{"formula": "a-In-Ga-O (cation ratio In:Ga = 1:1)", "case": "In atom (bonded to 5 O; 3.83 Å from the defect) at interstitial H (charge -1; as a hydroxyl; nearest metals Ga at 2.4 Å, In at 2.6 Å, Ga at 2.9 Å, Ga at 3.0 Å and Ga at 3.1 Å)", "xc": "r2SCAN meta-GGA", "remark": "such values missed their lab check, which had only other elements; a learned potential made the glass; metals trap two of the electrons, and in HSE06 such forms are almost never as stable as charge +1; includes a lasting rearrangement of the glass", "nuclear quadrupole interaction constant C_Q(¹¹⁵In) [MHz]": -157, "η (EFG)": 0.13}
{"formula": "amorphous InGaZnO_x (In/Ga/Zn molar ratio 2/1/1)", "case": "In atom (bonded to 6 O; 3.79 Å from the defect) at an O vacancy holding two H (charge 0; as two H on metals; the missing O was bonded to 2 Ga and 1 Zn; nearest metals Ga at 1.9 Å, Zn at 1.9 Å, Ga at 2.2 Å, Ga at 2.8 Å and In at 3.6 Å)", "xc": "LAK on r2SCAN geometries", "remark": "such values missed their lab check, which had only other elements; a learned potential made the glass; includes a lasting rearrangement of the glass; the sign means little, as η is near 1", "nuclear quadrupole interaction constant C_Q(¹¹⁵In) [MHz]": -118}
{"formula": "amorphous form of InGaZnO₄", "case": "In atom (bonded to 6 O at 2.07 to 2.32 Å), melt-quench model no. 4, without defects", "xc": "r2SCAN meta-GGA", "remark": "such values missed their lab check, which had only other elements; a learned potential made the glass", "nuclear quadrupole interaction constant C_Q(¹¹⁵In) [MHz]": -202, "η (EFG)": 0.82}
{"formula": "amorphous InGaZnO_x (In/Ga/Zn molar ratio 2/2/1)", "case": "In atom (bonded to 6 O at 2.10 to 2.27 Å), melt-quench model no. 7, without defects", "xc": "HSE06 on r2SCAN geometries", "remark": "such values missed their lab check, which had only other elements; a learned potential made the glass", "nuclear quadrupole interaction constant C_Q(¹¹⁵In) [MHz]": -210}
{"formula": "amorphous form of In₂O₃", "case": "In atom (bonded to 5 O at 2.09 to 2.19 Å), melt-quench model no. 3, without defects", "xc": "LAK on r2SCAN geometries", "remark": "such values missed their lab check, which had only other elements; a learned potential made the glass", "nuclear quadrupole interaction constant C_Q(¹¹⁵In) [MHz]": 136}
{"formula": "a-In-Ga-O (cation ratio In:Ga = 3:1)", "case": "In atom (bonded to 6 O at 2.07 to 2.38 Å), melt-quench model no. 2, without defects", "xc": "LAK on r2SCAN geometries", "remark": "such values missed their lab check, which had only other elements; a learned potential made the glass", "nuclear quadrupole interaction constant C_Q(¹¹⁵In) [MHz]": 112}
{"formula": "amorphous InGaZnO_x (In/Ga/Zn molar ratio 4/1/1)", "case": "In atom (bonded to 5 O; 3.87 Å from the defect) at interstitial H (charge -1; as H on metal; nearest metals Zn at 1.6 Å, In at 1.8 Å, In at 3.0 Å, Ga at 3.2 Å and In at 3.2 Å)", "xc": "HSE06 on r2SCAN geometries", "remark": "such values missed their lab check, which had only other elements; a learned potential made the glass; usually not the lowest form at this charge", "nuclear quadrupole interaction constant C_Q(¹¹⁵In) [MHz]": -219}
{"formula": "amorphous In-Ga-Zn oxide (In:Ga:Zn = 2:1:3)", "case": "In atom (bonded to 5 O; 3.07 Å from the defect) at interstitial H (charge -1; as a hydroxyl; nearest metals In at 2.5 Å, Zn at 2.7 Å, In at 2.8 Å, In at 2.8 Å and In at 3.1 Å)", "xc": "LAK on r2SCAN geometries", "remark": "such values missed their lab check, which had only other elements; a learned potential made the glass; it may ionize in a larger cell; metals trap two of the electrons, and in HSE06 such forms are almost never as stable as charge +1; includes a lasting rearrangement of the glass; the sign means little, as η is near 1", "nuclear quadrupole interaction constant C_Q(¹¹⁵In) [MHz]": -272}
{"formula": "amorphous In-Ga-Zn oxide (In:Ga:Zn = 4:2:3)", "case": "In atom (with a share of the trapped electrons; neighbours O at 2.07, 2.16, 2.19 and 2.23 Å; nearest metal In at 2.94 Å; 2.0 Å from the defect) at an O vacancy (charge 0; the missing O was bonded to 3 In; nearest metals In at 1.6 Å, In at 2.0 Å, In at 2.2 Å, Ga at 3.0 Å and Zn at 3.2 Å)", "xc": "HSE06 on r2SCAN geometries", "remark": "such values missed their lab check, which had only other elements; a learned potential made the glass; the sign means little, as η is near 1", "nuclear quadrupole interaction constant C_Q(¹¹⁵In) [MHz]": -95, "η (EFG)": 0.98}
{"formula": "amorphous InGaZnO_x (In/Ga/Zn molar ratio 1/3/6)", "case": "In atom (bonded to 5 O at 2.06 to 2.21 Å), melt-quench model no. 3, without defects", "xc": "HSE06 on r2SCAN geometries", "remark": "such values missed their lab check, which had only other elements; a learned potential made the glass", "nuclear quadrupole interaction constant C_Q(¹¹⁵In) [MHz]": 271}
{"formula": "a-In-Zn-O (cation ratio In:Zn = 1:1)", "case": "In atom (bonded to 5 O; 2.07 Å from the defect) at an O vacancy (charge +2; the missing O was bonded to 4 In; nearest metals In at 2.1 Å, In at 2.3 Å, In at 2.6 Å, In at 2.7 Å and Zn at 3.0 Å)", "xc": "r2SCAN meta-GGA", "remark": "such values missed their lab check, which had only other elements; a learned potential made the glass; includes a lasting rearrangement of the glass", "nuclear quadrupole interaction constant C_Q(¹¹⁵In) [MHz]": -297, "η (EFG)": 0.66}
{"formula": "amorphous In-Zn oxide (In:Zn = 1:3)", "case": "In atom (bonded to 5 O; 2.78 Å from the defect) at interstitial H (charge +1; as a hydroxyl; nearest metals Zn at 2.2 Å, Zn at 2.3 Å, In at 2.7 Å, In at 2.8 Å and Zn at 2.9 Å)", "xc": "LAK on r2SCAN geometries", "remark": "such values missed their lab check, which had only other elements; a learned potential made the glass", "nuclear quadrupole interaction constant C_Q(¹¹⁵In) [MHz]": -218}
{"formula": "a-In-Ga-O (cation ratio In:Ga = 1:2)", "case": "In atom (bonded to 6 O; 2.50 Å from the defect) at interstitial H (charge +1; as a hydroxyl; nearest metals Ga at 2.4 Å, In at 2.5 Å, Ga at 2.6 Å, In at 2.7 Å and Ga at 2.8 Å)", "xc": "LAK on r2SCAN geometries", "remark": "such values missed their lab check, which had only other elements; a learned potential made the glass", "nuclear quadrupole interaction constant C_Q(¹¹⁵In) [MHz]": 125}
{"formula": "amorphous In-Ga-Zn oxide (In:Ga:Zn = 3:2:1)", "case": "In atom (bonded to 6 O; 3.79 Å from the defect) at an O vacancy (charge 0; the missing O was bonded to 3 In and 1 Ga; nearest metals Ga at 1.4 Å, In at 1.8 Å, In at 2.3 Å, In at 2.9 Å and Ga at 3.7 Å)", "xc": "LAK on r2SCAN geometries", "remark": "such values missed their lab check, which had only other elements; a learned potential made the glass; the structure isn't a minimum in HSE06", "nuclear quadrupole interaction constant C_Q(¹¹⁵In) [MHz]": 97}
{"formula": "amorphous In-Ga-Zn oxide (In:Ga:Zn = 1:1:2)", "case": "In atom (bonded to 4 O; 3.83 Å from the defect) at interstitial H (charge -1; as a hydroxyl; nearest metals Zn at 2.3 Å, Zn at 2.4 Å, In at 2.5 Å, Zn at 2.8 Å and Zn at 3.1 Å)", "xc": "r2SCAN meta-GGA", "remark": "such values missed their lab check, which had only other elements; a learned potential made the glass; metals trap two of the electrons, and in HSE06 such forms are almost never as stable as charge +1; the sign means little, as η is near 1", "nuclear quadrupole interaction constant C_Q(¹¹⁵In) [MHz]": -320, "η (EFG)": 0.99}
{"formula": "amorphous In-Ga-Zn oxide (In:Ga:Zn = 3:1:2)", "case": "In atom (bonded to 6 O; to 5 O without the defect; 2.60 Å from the defect) at interstitial H (charge -1; as a hydroxyl; nearest metals In at 2.6 Å, In at 2.6 Å, Ga at 2.7 Å, Zn at 2.8 Å and In at 3.1 Å)", "xc": "HSE06 on r2SCAN geometries", "remark": "such values missed their lab check, which had only other elements; a learned potential made the glass; it may ionize in a larger cell; metals trap two of the electrons, and in HSE06 such forms are almost never as stable as charge +1", "nuclear quadrupole interaction constant C_Q(¹¹⁵In) [MHz]": 132}